DD-RSH-CAM predicts that a Sn dopant on an In site (Sn_In) in Ba2BiInSe5 in Cmc21, no. 36 has a (+1/0) charge transition level above the VBM of 1.60 eV, a (+1/0) charge transition level below the CBM of 0.43 eV, a (0/-1) charge transition level above the VBM of 1.64 eV and a (0/-1) charge transition level below the CBM of 0.39 eV.